Computed values

Compound & Symmetry & System & Method & Result & observed \\
\hline
Ge5Si & R32 & neutral Si vacancy, 48-atom cell & DFT-r2SCAN & computed gap between filled and empty levels 0.000 eV & - \\
Ga3CuBa & I4mm & neutral interstitial H (H_i), 25-atom supercell, elemental reference states & MACE-MPA-0 (machine-learned potential) & formation energy -0.14 eV & - \\
Ni5Co(1 0 1) slab & P4/mmm & 9.5 Å slab & DFT-r2SCAN & net magnetic moment 0.94 μB per atom & - \\
ordered BeS0.5Te0.5 & I-42d & N-on-S substitution (N_S), substitution level 1/8 & DFT-r2SCAN & lattice constant a 5.236 Å; lattice constant c 10.29 Å; mean distance from the doped site to its 4 nearest neighbours 1.675 Å; change in volume per atom -3.335 % & - \\
Ni3Ge4(0 0 1) slab & C2/m & 9.3 Å slab & DFT-PBEsol & surface energy 1.37 J/m² & - \\
TiSiC2 & P3m1 & - & DFT-r2SCAN & computed smallest direct gap 1.243 eV & - \\
Cd2SrGe2 & I4/mmm & - & DFT-r2SCAN & lattice constant a 4.541 Å; lattice constant c 11.60 Å & a = 4.56, c = 11.63 Å (ThCr2Si2 type, X-ray diffraction) \\
VCaRbI2Cl4 & C2 & - & PET-OMat-S (machine-learned potential) & shear modulus (Hill average) 4.76 GPa; Young's modulus (Hill average) 12.52 GPa; highest zone-centre vibration of the computed cell 293.7 cm⁻¹; energy of mixing from RbCaVCl6 and RbCaVI6 in the P312 structure -6.974 meV/atom; Poisson's ratio (Hill average) 0.315; longitudinal speed of sound in a polycrystal 2.443 km/s & - \\
Ni6Fe6Co3Mn & I4mm & - & HSE03 & density of states within about 0.4 eV of the Fermi level 0.374 states/eV per atom; spin polarisation near the Fermi level -40.41 %; largest spin moment on one atom 3.823 μB & - \\
Ta2Ti(1 1 0) slab & I4/mmm & 11.6 Å slab & vdW-DF-C09 & surface energy 2.66 J/m² & - \\
GaAu(11-20) slab & P63/mmc & 9.6 Å slab & PET-MAD-S 1.6 (machine-learned potential) & surface energy 0.79 J/m² & - \\
SiS2 (silicon disulfide) & P42/nmc & - & MACE-MPA-0+D3(BJ) (machine-learned potential) & bulk modulus 33 GPa & - \\